DFT results

pristine Ru(0001), 1-octanethiol adsorbed, at a gas pressure of 10 Pa, in a 1.57 nm² simulation cell | transition-state theory on r2SCAN+rVV10 (remark: crowded by its periodic images) | log10 θ_mol,eq (fractional, non-reactive) at 250 °C: 0.0
hydroxylated m-ZrO2(-111) with 4.5 bridging OH groups per nm², reaction O-H* + SiH(NMe2)3 → O-SiH(NMe2)2* + HNMe2 (first ligand exchange), periodic surface cell, 1.33 nm² | HSE06-D3(BJ)//r2SCAN+rVV10 (remark: not checked against measurements) | energy of the separated products relative to the separated reactants: -0.90 eV | E(separated products, best site found) − E(separated reactants): -1.73 eV | reaction energy ΔE, separated reactants → adsorbed products (before desorption): -1.51 eV | energy needed to release the adsorbed product into the gas phase: 0.61 eV
freestanding HfO2 membrane with (011) faces and 8 cation layers, derived from the polar oIII polymorph (Pca2_1), P along [001], double-sided H2O adsorption (3 per face) with 1 H⁺ removed at P+ and re-adsorbed at P−, all per 37 Å² cell | r2SCAN+rVV10 (remark: not checked against measurements) | in-plane surface stress τ in the direction of the 5.22 Å cell vector (positive in tension): -0.68 N/m | surface stress component perpendicular to the 5.22 Å axis (positive in tension): 1.09 N/m | abs. shear surface stress (along the 5.22 Å cell axis): 0.02 N/m
amorphous In-Ga oxide (In:Ga = 1:1), In atom (bonded to 6 O at 2.10 to 2.31 Å), defect-free, quenched sample 2 | r2SCAN with semicore states (remark: such values missed their lab check, which had only other elements; a learned potential made the glass) | C_Q(¹¹⁵In): 230 MHz
bare Si(100), with buckled dimers (p(2×2)), Cl atom (in Cl2MoO; bonded to Mo; Cl-Mo 2.23 Å) of reacted MoOCl4 (split into Cl2MoO (on Si) and 2 × Cl (on Si)), coverage 0.85 per nm² | r2SCAN ΔSCF on r2SCAN+rVV10 geometries (remark: its lab check passed, but had no case like this; other products may be lower; less sure, as electrons probably drifted into a level that the hole pulls down) | Cl 2p3/2 binding energy (referenced to the vacuum level of the adsorbate-free surface, calibrated to one measured line): 203.98 eV
indium gallium zinc oxide (space group #160), Fe_i, 300 K, relaxation time approx., ordered approximant, 1e20 defects/cc, each with charge +3 and 5 unpaired e⁻, excl. free-carrier scattering | r2SCAN + T-matrix and Boltzmann transport (remark: this method missed its lab check on dopants that give free carriers; the defect's scattering is probably a little low; leaves out scattering by the defect's spin or reorientation; the real, disordered material conducts heat much less well) | vibrational frequency below which modes carry 50% of the phonon heat flux: 1.2 THz | phonon mean free path at 50% cumulative thermal conductivity: 350 nm
amorphous multicomponent oxide with In, Ga and Zn cations in a mole ratio of 1:4:1, O vacancy (charge +1; the missing O was bonded to 1 In, 2 Ga and 1 Zn; nearest metals Ga at 1.7 Å, Zn at 2.0 Å, Ga at 2.3 Å, In at 2.4 Å and Ga at 3.5 Å) | HSE06 on r2SCAN geometries (remark: not checked against measurements; a learned potential made the glass; this form is never the stable one in HSE06) | overall ESR hyperfine broadening from In, Ga and H nuclei (standard deviation σ): 70.8 mT | standard deviation of the full EPR spectrum due to In, Ga and H hyperfine splittings excluding the largest-contributing nucleus: 4.5 mT | normalized participation ratio of the spin density (~170-atom cell): 0.034
HfZrO4 (space group Pc), Sc on Hf's site, polar orthorhombic phase, Hf and Zr in alternate (001) planes, charge -1, atom: O with 2 Zr at 2.10 to 2.24 Å, 1 Hf at 2.19 Å and 1 Sc at 2.19 Å, 2.2 Å from the defect | HSE06 ΔSCF on r2SCAN geometries (remark: such values missed their lab check) | ΔE_B(O 1s) relative to the same site in the perfect lattice: -0.44 eV | O 1s BE shift referenced to the mean over O sites in the pristine host: -0.19 eV